1. PtFeNi2 in No. 47: PBEsol (remark: not the ground state) magnetization M 0.0 μB/atom
2. MnFePtNi9 in Amm2, +1.5% uniaxial strain along [100]: PBEsol magnetization M 1.0 μB/atom
3. Re3Mn3In2C2 in No. 99: r2SCAN (remark: not the ground state) magnetization M 1.1 μB/atom
4. manganese selenide in No. 166: WC magnetization M 0.0 μB/atom
5. iron(II) titanate in No. 148, in the FeNiO3 lattice: PBE magnetization M 0.8 μB/atom
6. CoPdCu in P-3m1, +0.75% biaxial strain in the (0001) plane: PBEsol magnetization M 0.7 μB/atom
7. Co3VPO8 in No. 12: r2SCAN magnetization M 0.0 μB/atom
8. CoPtAl2 in P4/mmm, +1% biaxial strain in the (001) plane: r2SCAN magnetization M 0.2 μB/atom
9. CoMnBO4 in No. 14: r2SCAN magnetization M 0.0 μB/atom
10. Sr2Co2O5 in P4/mmm, spins ferromagnetic: PBE magnetization M 0.6 μB/atom
11. TiReS2Se2 in No. 187, biaxial ε∥ = -2.25%, (0001) plane: LAK (remark: doubtful) magnetization M 0.2 μB/atom
12. ZrCo2H4 in I41/a, on the lattice of ZrV2H4: PBEsol magnetization M 0.4 μB/atom